Simulation summary

Q: What does r2SCAN meta-GGA give for a crystalline MoYC<sub>2</sub> electrode on Al<sub>2</sub>O<sub>3</sub>, interfacial oxygen 4.5 nm⁻² (remark: a learned potential made the glass; this method failed its lab check)?
A: The effective work function (EWF) is 3.966 eV.